{"formula": "tetragonal NiIr4", "sg": "I4/m, #87", "xc": "PBEsol+DMFT", "maximum PM-phase persistent d-shell moment [μ_B]": 0.177, "largest instantaneous d-shell magnetic moment [μ_B]": 1.063, "effective mass enhancement": 1.178}
{"formula": "beta-GaCo", "case": "at 3 GPa", "xc": "PBEsol+DMFT", "maximum PM-phase persistent d-shell moment [μ_B]": 0.210, "largest instantaneous d-shell magnetic moment [μ_B]": 1.365, "effective mass enhancement": 1.480}